ZrPbO3 (P21/c) was studied in LDA (remark: doubtful: it includes the strain energy of another functional's geometry), where its E_f equals -2.77 eV/atom. A (101)-oriented surface of Nb2Ti (I4/mmm) (12.4 Å film) was studied in HSEsol, where its calculated E_gap equals 0.00 eV. Within r2SCAN+SOC, a (110)-oriented surface of ZnAuTi4 (P4/mmm) (4.2 Å film) is found to have a WF of 4.11 eV. A neutral Sb_Ga center (next to 1 P and 3 Sb) in ordered Ga0.6Al0.4P0.4Sb0.6 (R3m) (30-atom cell, from the pure elements) was studied in r2SCAN+SOC (remark: doubtful: it includes the strain energy of another functional's geometry), where its E_form equals 2.47 eV. Ni substituting for Co in La6IrCo (R-3) (1 in 4) was studied in r²SCAN, where its cell length a equals 6.892 Å, its lattice parameter c equals 20.01 Å, its average of the 6 shortest interatomic distances from the doping site equals 2.847 Å and its per-atom volume change ΔV/V0 equals 0.282 %. The (110) surface of YZrN2 (P4/mmm) (9.4 Å film) was studied in WC (remark: doubtful: it includes the strain energy of another functional's geometry), where its surface energy σ equals 1.33 J/m2. The (11-20) surface of AgCuF6 (R-3) (7.9 Å film) was studied in PBEsol+U, where its net magnetization equals 0.00 μ_B/atom. Within WC, a Br_I center (site 1 of 2) in a sheet of ZrI2 (1 in 24) (remark: doubtful) is found to have an electron affinity χ of 3.48 eV. Within GGA-PBEsol, zircon-type HfSiO4 is found to have an E_f of -3.31 eV/atom. In experiments on it, the formation enthalpy is -2050.6 kJ/mol (hafnon (zircon structure), 298 K, drop solution calorimetry). Within SOGGA, a (10-10)-oriented surface of Zn2BeSTe2 (P63mc) (3.5 Å film) is found to have a calculated smallest valence-to-conduction band gap at the same k-point of 2.027 eV. Within GGA-PBEsol, a neutral N_i center in Zr3N2S (P63/mmc) (48-atom cell) is found to have an average DOS within approximately ±0.4 eV of the Fermi level of 0.335 states/eV per atom. Within HSE06, SnCaSeS (I-4m2) is found to have an enthalpy of mixing ΔH_mix from the P4/mmm end members CaSnS2 and CaSnSe2 of 9.332 meV atom⁻¹. A neutral Al vacancy (10-fold site) in Ba3Al5 (P63/mmc) (32-atom cell) was studied in MS-B86bl, where its average DOS within approximately ±0.4 eV of the Fermi level equals 0.458 states/eV per atom. Within GGA-PBEsol, a neutral v_Mn center (site 2 of 2) in Al5FeMn4 (P4/mmm) (40-atom cell) (remark: doubtful) is found to have an average DOS within approximately ±0.4 eV of the Fermi level of 0.771 states/eV per atom, a spin polarisation of the electronic states near the Fermi level of -14.25 %, a net spin magnetisation per cell of 30.94 μB and a largest on-site spin moment of 2.358 μB. Within HSEsol, Ru5Nb2Ta (Pbam) is found to have an average DOS within approximately ±0.4 eV of the Fermi level of 0.330 states/eV per atom. Within HSE06, an O_N center (next to 6 Ti) in Ti2HfN3 (P4/nmm) (1 in 24) is found to have an average DOS within approximately ±0.4 eV of the Fermi level of 0.307 states/eV per atom. Within LDA, a (100)-oriented surface of InAuNi2 (I-4m2) (5.7 Å film) (remark: doubtful) is found to have an average DOS within approximately ±0.2 eV of the Fermi level of 1.088 states/eV per atom. Cu substituting for Mn (12-fold site) in Mn23C6 (Fm-3m) (1 in 23) was studied in r²SCAN (remark: doubtful), where its cell length a equals 10.44 Å, its average of the 12 shortest interatomic distances from the doping site equals 2.488 Å and its per-atom volume change ΔV/V0 equals -2.181 %. A K_Cs center in NpCs2Br6 (Fm-3m) (1 in 8) was studied in r²SCAN (remark: doubtful: the cell isn't fully relaxed), where its calculated max. energy gap near EF equals 1.611 eV and its calculated energy gap between occupied and unoccupied states equals 1.611 eV. A (11-20)-oriented surface of GaTi6C (R-3) (7.7 Å film) was studied in r²SCAN, where its WF equals 3.55 eV. An In_Sc center (14-fold site) in Sc3Se (Pnma) (1 in 24) was studied in r2SCAN+SOC (remark: doubtful: it includes the strain energy of another functional's geometry), where its substitutional energy equals -0.03 eV. Within HSE06, a (100)-oriented surface of IrMgGe (P4/nmm) (8.2 Å film) (remark: doubtful: it includes the strain energy of another functional's geometry) is found to have a surface energy σ of 1.39 J/m2. An Al_Ga center in Sr3Ga3Ge2NbO14 (P321) (1 in 6) was studied in r2SCAN+rVV10, where its calculated max. energy gap near EF equals 4.114 eV and its calculated energy gap between occupied and unoccupied states equals 4.114 eV. A (100)-oriented surface of Z-phase CrTaN (P4/nmm) (4.5 Å film) was studied in r²SCAN (remark: doubtful), where its calculated E_gap equals 0.00 eV. Within GGA-PBEsol, HgMnTe2 (R-3m) is found to have an E_f of -0.10 eV/atom. A neutral v_Ge center (site 1 of 3) in ordered Si0.5Ge0.5 (P63mc) (36-atom cell) was studied in TM (remark: doubtful: the moment doesn't fit the electron count, so bands are partly filled on this k-mesh), where its net spin magnetisation per cell equals 1.071 μB and its largest on-site spin moment equals 0.185 μB. Within GGA-PBEsol, a (101)-oriented surface of GaBa4 (I4/m) (11.6 Å film) is found to have a WF of 2.34 eV. A Cu_Mn center in MnLiCsTe2 (I-4m2) (1 in 5) was studied in HSE06 (remark: not the ground state), where its calculated max. energy gap near EF equals 2.128 eV, its calculated energy gap between occupied and unoccupied states equals 0.000 eV, its net spin magnetisation per cell equals 19 μB and its largest on-site spin moment equals 4.457 μB. Within r²SCAN, Ag6Ba2As5 (I4/mmm) is found to have a mean atomic volume of 22.8 Å3/atom. A (100)-oriented surface of Pt2YSi (Pnma) (10.9 Å film) was studied in LDA (remark: doubtful: it includes the strain energy of another functional's geometry), where its surface energy σ equals 2.13 J/m2. Mo2Ba4S5O3 (C2/m) was studied in HSE06 (remark: doubtful: it includes the strain energy of another functional's geometry), where its E_f equals -1.83 eV/atom. Within GGA-PBEsol, MoTaZr2C4 (P2/m) is found to have a mean atomic volume of 11.5 Å3/atom.